Simulation summary

zinc-blende GaAs in F-43m, Sn on Ga's site next to interstitial H, charge +1, spin 1/2, about C3v symmetry, nucleus: As with 1 H at 1.56 Å, 3 Ga at 2.48 Å and 1 Sn at 2.95 Å, 2.95 Å from the atom with the most spin; r²SCAN on HSE06 geometries (remark: this charge is never the stable one); C<sub>Q</sub>(⁷⁵As) 78.0 MHz; Voronoi spin population of the atom 0.034 electrons
diamond (carbon), N<sub>C</sub>-As<sub>C</sub> associate, charge +1, spin 1/2, about Cs symmetry, nucleus: As with 1 N at 1.71 Å and 3 C at 1.77 to 1.78 Å, part of the defect, 2.71 Å from the atom with the most spin; DD-PBE0 on HSE06 geometries; C<sub>Q</sub>(⁷⁵As) 110 MHz; Voronoi spin population of the atom 0.005 electrons